TaAs (I41md), (110) surface, 6.1 Å film | PW91 (remark: doubtful: it includes the strain energy of another functional's geometry) | surface energy: 1.79 J/m²
MoTa (Cmmm, No. 65), (100) facet, 8.0 Å film | SevenNet-0 (machine-learned potential) | surface energy: 2.84 J/m²
Hg₃Li (P6₃/mmc, No. 194), (0001) facet, 9.6 Å film | r²SCAN (remark: doubtful: it includes the strain energy of another functional's geometry) | surface energy: 0.52 J/m²
AlYO3 (P3m1), (11-20) surface, 8.3 Å film | LDA | surface energy: 1.16 J/m²
CsInTe3 (P21/c), (010) surface, 19.9 Å film | rSCAN (remark: doubtful: it includes the strain energy of another functional's geometry) | surface energy: 0.10 J/m²
L11 PtAg (R-3m), (10-10) surface, 4.9 Å film | EAM (force field) | surface energy: 1.81 J/m²
fcc Pb, (001) facet, 7.4 Å film | GGA-PBEsol | surface energy: 0.49 J/m²; vs experiment: Pb (fcc, Fm-3m): mean surface energy = 0.56 J/m²
B₄Cr₃ (Immm, No. 71), (100) facet, 5.8 Å film | MACE-MPA-0 (machine-learned potential) | surface energy: 3.45 J/m²
Al₂AsGaP₂ (Imm2, No. 44), (010) facet, 7.8 Å film | PET-OMAD-S (machine-learned potential) | surface energy: 0.88 J/m²
LuO₃Sc (C2/m, No. 12), (001) facet, 5.9 Å film | GGA-PBEsol | surface energy: 0.98 J/m²
LiS₃SbSr (P2₁/c, No. 14), (001) facet, 12.1 Å film | GGA-PBE | surface energy: 0.29 J/m²
collapsed tetragonal As₂CaFe₂ (I4/mmm, No. 139), (100) facet, 5.9 Å film | GGA-PBEsol (remark: doubtful) | surface energy: 1.72 J/m²
LuOF (R-3m), (0001) surface, 12.4 Å film | LAK (remark: doubtful: it includes the strain energy of another functional's geometry) | surface energy: 1.15 J/m²
BaO₃Zr (I4/mcm, No. 140), (100) facet, 9.0 Å film | MACE-MPA-0+D3(BJ) (machine-learned potential) | surface energy: 1.38 J/m²
Pb₆SeTe₅ (P-3m1, No. 164), (10-10) facet, 3.9 Å film | MACE-MPA-0 (machine-learned potential) | surface energy: 0.33 J/m²
KF (Fm-3m), (110) surface, 9.4 Å film | SevenNet-0 (machine-learned potential) | surface energy: 0.43 J/m²